Simulation summary

trigonal SnPtS₂Se₂ [P-3m1, no. 164], (0001)-plane biaxial strain: +1% | r2SCAN+D3(BJ) | lowest q = 0 optical phonon frequency ν_opt (minus sign if imaginary) 27.05 cm^-1
monoclinic PbCd₃Se₂S₂ [C2, no. 5] | SevenNet-0+D3(BJ) (machine-learned potential) | aggregate shear-wave velocity V_S 1.162 km s⁻¹ | Debye temperature derived from elastic moduli 127.8 K
trigonal cerium oxytelluride [P-3m1, no. 164] | DFT-PBEsol | lowest q = 0 optical phonon frequency ν_opt (minus sign if imaginary) 105.6 cm^-1
orthorhombic Ti₂TaAl₃ [Cmmm, no. 65] | DFT (LDA) | density of electronic states g(E) within roughly 0.2 eV on either side of the Fermi level 0.665 states/eV per atom
TiNiSi2 [P4/nmm] | r2SCAN+SOC | volume per atom 13.2 Å^3/atom
Zn4Se3Te [R3m] | Stillinger-Weber (force field) | lowest q = 0 optical phonon frequency ν_opt (minus sign if imaginary) 48.73 cm^-1
cubic Ca₄Au₄BiSb₃ [P-43m, no. 215] | DFT-HSE06 | lowest q = 0 optical phonon frequency ν_opt (minus sign if imaginary) 51.27 cm^-1
tetragonal InSc₂N₃ [I-4m2, no. 119], using the InGa₂N₃ cell parameters | DFT-PBEsol (remark: without LO-TO splitting) | highest Γ-point phonon frequency 752 cm^-1
tetragonal BaCd₂AgSi [I4mm, no. 107] | DFT (LDA) | ΔH_f -0.31 eV atom⁻¹
tetragonal Mo₄WRu [P4/mmm, no. 123] | OFR2 | density of electronic states g(E) within roughly 0.2 eV on either side of the Fermi level 0.986 states/eV per atom
Nb4CN [C2/m] | PET-OMat-S (machine-learned potential) | volume per atom 14.2 Å^3/atom
triclinic VNICl₃ [P-1, no. 2] | HSE06+D3(BJ) | computed lowest direct band-gap energy E_dir 2.414 eV
trigonal GST147, [11-20] axis strained uniaxially by +1.5% | DFT-HSE06 | computed band gap 0.48 eV; vs observed: GeSb4Te7 (amorphous): optical gap = 0.5 eV (film, optical transmission)
tetragonal Sc₃LiAl₂ [P4/mmm, no. 123] | DFT-PBEsol | bulk modulus 54 GPa
Cs2CaH2F2 [I4/mmm], at 2 GPa | DFT-r2SCAN | volumetric strain -6.722 %
orthorhombic Ga₂Al₂N₃P [Cmm2, no. 35], +1.5% (001) biaxial strain, out-of-plane dimension fixed | MS0 | E_strained − E_unstrained 6.258 meV per atom | avg. in-plane stress (+ = tension) 4.969 GPa
Ag3CuPd2Sn2 [Amm2] | DFT-r2SCAN | mass per unit volume 10.22 g/cm³ | average nearest-neighbor distance ⟨d_NN⟩ 2.820 angstrom | length of lattice vector a 4.638 angstrom | lattice parameter b 5.933 angstrom | unit cell dimension c 9.887 angstrom | mean distance d_avg of the 12 nearest atoms from the Pd site 2.887 angstrom
monoclinic SrSnS₂ [P2₁/m, no. 11] | PET-OMAD-S (machine-learned potential) | volume per atom 25.5 Å^3/atom
cubic RbLi₂Sb [Fm-3m, no. 225] | DFT-PBEsol | bulk modulus 25 GPa
Ga7P3Bi3Sb [R3m] | SevenNet-l3i5 (machine-learned potential) (remark: without LO-TO splitting) | highest Γ-point phonon frequency 333 cm^-1
defect chalcopyrite cadmium indium telluride | DFT-HSE06 | computed lowest direct band-gap energy E_dir 1.646 eV; vs observed: smallest direct gap = 1.25 eV (293 K, unpolarized, optical absorption)
rhombohedral CaMgSbI [R-3m, no. 166] | r2SCAN+D3(BJ) | ΔH_f -1.34 eV atom⁻¹
monoclinic Ge₇C [Cm, no. 8] | DFT-r2SCAN | mass per unit volume 5.438 g/cm³ | average nearest-neighbor distance ⟨d_NN⟩ 2.237 angstrom | length of lattice vector a 14.17 angstrom | lattice parameter b 3.819 angstrom | unit cell dimension c 6.600 angstrom | lattice angle β of the conventional cell 117.2 °
Ga2Sb [P63/mmc], +1.2% uniaxial strain along [0001] | optB86b-vdW | volume per atom 22.3 Å^3/atom